Compound  Space group  System  Method  Remark  Isotropic ⁶⁹Ga hyperfine coupling a [MHz]  Axial ⁶⁹Ga hyperfine coupling b (A∥ = a + 2b) [MHz]
wurtzite GaN  P63mc  interstitial W, charge +2, spin 1, about Cs symmetry, nucleus: Ga with 4 N at 1.93 to 2.00 Å, 4.54 Å from the atom with the most spin  PBEsol on HSE06 geometries  the isotropic part lacks core polarization  59.5  3.15